First-principles data

HSE06 hybrid DFT predicts that Ga3Al2AsN2P2 (space group Cm, monoclinic) has an energy of formation of -0.50 eV/atom.

r2SCAN meta-GGA predicts that HfZrGe2 (hafnium zirconium germanide) (space group R-3m, rhombohedral) has an energy of formation of -0.77 eV/atom.

r2SCAN+rVV10 predicts that the Ta-Mn-Ir-Ni compound TaMnIrNi (space group Pmmm, orthorhombic) has an energy of formation of -0.43 eV/atom.

GGA-PBEsol predicts that SrCaSn2O6 (strontium calcium tin oxide) (space group Imm2, orthorhombic) has an energy of formation of -2.31 eV/atom.

MS0 predicts that the Hf-Ir-Cu-Al compound HfIrCuAl (space group F-43m, cubic) has an energy of formation of -0.72 eV/atom.

PET-OMAD-S (machine-learned potential) predicts that the Au-Cu compound Au5Cu3 (space group P4/mmm, tetragonal) has an energy of formation of -0.05 eV/atom.

HSE06 hybrid DFT gives LaCo2Sn2B (lanthanum cobalt tin boride) (space group P4/mmm, tetragonal) an energy of formation of -0.26 eV/atom.

SevenNet-l3i5 (machine-learned potential) gives ZrZnGe2 (space group P4/nmm) an energy of formation of -0.46 eV/atom.

SCAN+rVV10 predicts that the Cd-Zr compound CdZr (space group P4/nmm, tetragonal) (remark: doubtful: it includes the strain energy of another functional's geometry) has an energy of formation of -0.16 eV/atom.

r2SCAN meta-GGA gives Li5CuO2Te (space group P4/mmm, tetragonal) an energy of formation of -1.45 eV/atom.

PET-OMAD-S (machine-learned potential) predicts that ZrMoSi (zirconium molybdenum silicide) (space group Fmmm, orthorhombic) has an energy of formation of -0.58 eV/atom.

DFT-LDA gives ZrGe2C3 (space group Imm2) an energy of formation of 0.40 eV/atom.

MS0 gives Ba4Ga4AlSi3 (barium gallium aluminum silicide) (space group I-42m, tetragonal) (remark: doubtful: it includes the strain energy of another functional's geometry) an energy of formation of -0.27 eV/atom.

r2SCAN meta-GGA predicts that La2Ni3Ge (lanthanum nickel germanide) (space group P-6m2, hexagonal) has an energy of formation of -0.50 eV/atom.

r2SCAN meta-GGA predicts that Ti2TaSb (titanium tantalum antimonide) (space group P4/mmm, tetragonal) has an energy of formation of -0.36 eV/atom.

HSE06 hybrid DFT predicts that the Zr-V-Sn compound ZrV5Sn2 (space group P-4m2, tetragonal) (remark: doubtful: it includes the strain energy of another functional's geometry) has an energy of formation of -0.09 eV/atom.

HSE06 hybrid DFT predicts that Ta2WMoP4 (tantalum tungsten molybdenum phosphide) (space group Pmm2, orthorhombic) (remark: doubtful: it includes the strain energy of another functional's geometry) has an energy of formation of -0.84 eV/atom.

r2SCAN+D3(BJ) predicts that SrPtO3 (space group Cmcm) has an energy of formation of -1.77 eV/atom.

MACE-MPA-0 (machine-learned potential) predicts that CaMgHf2O6 (calcium magnesium hafnium oxide) (space group Imm2, orthorhombic) has an energy of formation of -3.38 eV/atom.

SevenNet-l3i5 (machine-learned potential) gives In2TaAsO8 (space group Cmmm, orthorhombic) an energy of formation of -1.76 eV/atom.

r2SCAN meta-GGA predicts that SnGe9 (tin germanide) (space group I-4m2, tetragonal) has an energy of formation of 0.03 eV/atom.

r2SCAN+rVV10 gives Ni2Ge2STe3 (space group R3m, rhombohedral) an energy of formation of -0.11 eV/atom.

r2SCAN meta-GGA predicts that the Hf-In compound Hf5In (space group P4/mmm, tetragonal) has an energy of formation of -0.02 eV/atom.

LAK gives Li2InO2F (space group P-3m1) an energy of formation of -2.42 eV/atom.

optB88-vdW predicts that BaSi2 (barium silicide) (space group P63mc, hexagonal) has an energy of formation of -0.36 eV/atom. In experiments on BaSi2 (Pnma), the formation enthalpy is -36.6 kcal/mol, or -0.529 eV/atom (298 K).

AM05 predicts that CaSc2AlO (space group P4/mmm) has an energy of formation of -1.39 eV/atom.

MACE-MPA-0 (machine-learned potential) predicts that Ti2W7 (space group P-3m1) has an energy of formation of -0.09 eV/atom.

r2SCAN meta-GGA predicts that LaPtAlSi2 (lanthanum platinum aluminum silicide) (space group I4mm, tetragonal) has an energy of formation of -0.88 eV/atom.

BEEF-vdW gives GaAl2BSb4 (space group Pmm2) an energy of formation of 0.07 eV/atom.

DFT-LDA predicts that LaZn3Al (space group I4mm) has an energy of formation of -0.39 eV/atom.

GGA-PBEsol gives Cd2Mn3SSe4 (space group R3m) (remark: not the ground state) an energy of formation of -0.36 eV/atom.

r2SCAN-L predicts that the Sc-Al compound ScAl2 (space group P6/mmm, hexagonal) has an energy of formation of -0.50 eV/atom. Measurements on ScAl2 (Fd-3m) find a formation enthalpy of -141.6 kJ/mol (reaction calorimetry).